Within LDA, the (110) surface of ZrTiPd2 (P4/mmm) (10.8 Å film) is found to have a work function φ of 3.66 eV.